Computed values

* 4H-SiC in P63mc, Ti on Si's site next to interstitial H, 4H polytype, charge 0, spin 1/2, on the quasi-cubic site of Si, about Cs symmetry: hybrid DFT (HSE06) (remark: this charge is never the stable one) total spin-up minus spin-down population of the C atoms 0.10 electrons, total spin-up minus spin-down population of the H atoms 0.05 electrons, total spin-up minus spin-down population of the Si atoms 0.09 electrons, total spin-up minus spin-down population of the Ti atoms 0.76 electrons
* (10-10) face of AlN whose topmost Al atoms each carry one NH2 and whose topmost N atoms each carry one H, band of the rock of NH2 bonded to Al (6 modes per cell) at the reacting site before the step N-H* + HfCl4 → N-HfCl3* + HCl, 0.9 nm² cell: r2SCAN+rVV10 (remark: not checked against measurements) infrared band strength per cell for out-of-plane polarisation 14 km/mol